Simulation summary

Task: estimate the Boltzmann equation in r²SCAN+rVV10, with Cu's mass set to 197 result for CuY2Se (R-3m, no. 166) (temperature: 300, mass of: Cu, mass: 197.0) (remark: without scattering by electrons or spins; metallic, and in good metals electrons carry most of the heat; the lattice part leaves out scattering by electrons, so may be too high).
Answer: b-direction κph at 300 K from the Peierls–Boltzmann equation at the r²SCAN level, with one element assigned a different atomic mass 2.81 W/mK and lattice thermal conductivity along the c axis at 300 K (BTE, r2SCAN, one element's mass modified) 3.74 W/mK

Q: What does Boltzmann equation in r²SCAN, with N's mass set to 56 give for YWN2 (P-1) (temperature: 300, grain: 20, mass of: N, mass: 56.0) (remark: without scattering by electrons)?
A: The b-direction κph at 300 K from the Peierls–Boltzmann equation at the r²SCAN level, with one element assigned a different atomic mass is 7.73 W/mK, the lattice thermal conductivity along the c axis at 300 K (BTE, r2SCAN, one element's mass modified) is 8.39 W/mK and the average lattice thermal conductivity at 300 K for a grain size of 20 nm (BTE, r2SCAN, atomic mass of one element modified) is 3.28 W/mK.

Q: What does Boltzmann equation in r²SCAN, with Ir's mass set to 54.9 give for MnIrO4 (I41md) (temperature: 300, mass of: Ir, mass: 54.9) (remark: without scattering by spins)?
A: The b-direction κph at 300 K from the Peierls–Boltzmann equation at the r²SCAN level, with one element assigned a different atomic mass is 44.93 W/mK and the lattice thermal conductivity along the c axis at 300 K (BTE, r2SCAN, one element's mass modified) is 65.45 W/mK.

Task: estimate the Boltzmann equation in r²SCAN, with Mn's mass set to 300 result for MnCo4S8 (F-43m, no. 216) (temperature: 300, mass of: Mn, mass: 300.0) (remark: without scattering by electrons or spins; metallic, and in good metals electrons carry most of the heat; the lattice part leaves out scattering by electrons, so may be too high).
Answer: b-direction κph at 300 K from the Peierls–Boltzmann equation at the r²SCAN level, with one element assigned a different atomic mass 9.28 W/mK and lattice thermal conductivity along the c axis at 300 K (BTE, r2SCAN, one element's mass modified) 9.28 W/mK

Q: What does Boltzmann equation in r²SCAN, with Pt's mass set to 12 give for Pt2Gd7Te2 (Imm2, no. 44) (temperature: 300, mass of: Pt, mass: 12.0) (remark: without scattering by electrons or spins; metallic, and in good metals electrons carry most of the heat; the lattice part leaves out scattering by electrons, so may be too high)?
A: The b-direction κph at 300 K from the Peierls–Boltzmann equation at the r²SCAN level, with one element assigned a different atomic mass is 1.21 W/mK and the lattice thermal conductivity along the c axis at 300 K (BTE, r2SCAN, one element's mass modified) is 1.18 W/mK.

Q: What does Boltzmann equation in r²SCAN+rVV10, with Cl's mass set to 1 give for Ni2Gd2Cl (P-6m2, no. 187) (temperature: 300, mass of: Cl, mass: 1.0) (remark: without scattering by electrons or spins; metallic, and in good metals electrons carry most of the heat; the lattice part leaves out scattering by electrons, so may be too high)?
A: The b-direction κph at 300 K from the Peierls–Boltzmann equation at the r²SCAN level, with one element assigned a different atomic mass is 3.95 W/mK and the lattice thermal conductivity along the c axis at 300 K (BTE, r2SCAN, one element's mass modified) is 1.91 W/mK.

Q: What does Boltzmann equation in r²SCAN, with S's mass set to 128 give for Gd4NaS5 (Immm, no. 71) (temperature: 300, mass of: S, mass: 128.0) (remark: without scattering by electrons or spins; metallic, and in good metals electrons carry most of the heat; the lattice part leaves out scattering by electrons, so may be too high)?
A: The b-direction κph at 300 K from the Peierls–Boltzmann equation at the r²SCAN level, with one element assigned a different atomic mass is 15.27 W/mK and the lattice thermal conductivity along the c axis at 300 K (BTE, r2SCAN, one element's mass modified) is 6.61 W/mK.

Q: What does Boltzmann equation in r²SCAN+rVV10, with Hg's mass set to 112.4 give for Ag2HgSnTe4 (I-42m) (temperature: 300, mass of: Hg, mass: 112.4) (remark: without scattering by electrons)?
A: The b-direction κph at 300 K from the Peierls–Boltzmann equation at the r²SCAN level, with one element assigned a different atomic mass is 0.77 W/mK and the lattice thermal conductivity along the c axis at 300 K (BTE, r2SCAN, one element's mass modified) is 0.73 W/mK.